* Na3LiF4 (space group Pm-3m): DFT-PBEsol (remark: doubtful: the cell and its end members may not have kept one structure) energy of mixing from LiF and NaF in the Fm-3m structure 51.74 meV/atom